First-principles data

We ran optB88-vdW//rev-vdW-DF2 on CHC(a) → CH(a) + C(a) on Mo(110) precovered with 6.2 × 10¹⁴ O atoms/cm² (1.12 nm² surface supercell) (remark: not checked against measurements; the layer rearranges into a higher form than its reference, and a lower one may exist) and found that its surface reaction energy ΔE, each adsorbate in its own cell is -0.24 eV.

We ran rev-vdW-DF2 on the reaction CCHC(C)O* → CCHCO* + C* on Ru(10-15) (remark: not checked against measurements) and found that its surface reaction energy ΔE, each adsorbate in its own cell is 0.18 eV.